First-principles data

Task: estimate the ωB97X-D3(BJ) result for the transition state of the gas-phase oxygen transfer Ir(C2H4)(acac) + N2O → IrO(C2H4)(acac) + N2 (singlet path; acac: acetylacetonate) (remark: spin-contaminated).
Answer: distance between the N and O atoms of the bond being broken 1.31 Å, MBO of the breaking N–O bond 1.10, incipient Ir–O bond distance 1.98 Å and MBO of the forming Ir–O bond 0.66

Task: estimate the ωB97X-D3(BJ) result for the transition state of the gas-phase oxygen transfer Rh(C2H4)2(acac) + N2O → RhO(C2H4)2(acac) + N2 (triplet path; acac: acetylacetonate).
Answer: distance between the N and O atoms of the bond being broken 1.52 Å, MBO of the breaking N–O bond 0.71, incipient Rh–O bond distance 2.14 Å and MBO of the forming Rh–O bond 0.68

Task: estimate the DFT (r2SCAN) result for the N-O pair (interstitial N and interstitial O) in RuAl in Pm-3m (CsCl type structure, 108-site supercell).
Answer: d(N–O) in the lowest-energy structure found 4.22 Å

Task: estimate the DFT (r2SCAN) result for the N_Ni–O_Ni defect pair, with both N and O off-center, in orthorhombic NiSi (nickel monosilicide) in Pnma, #62 (MnP-type, supercell with 96 lattice sites) (remark: the two sharing one site, which wasn't tried, may be lower).
Answer: d(N–O) in the lowest-energy structure found 2.45 Å